DFT results

crystal; symmetry; system; method; density of states within about 0.4 eV of the Fermi level [states/eV per atom]
In4N2PAs; P3m1; Si substituting for P, 1 in 4; SOGGA11; 0.143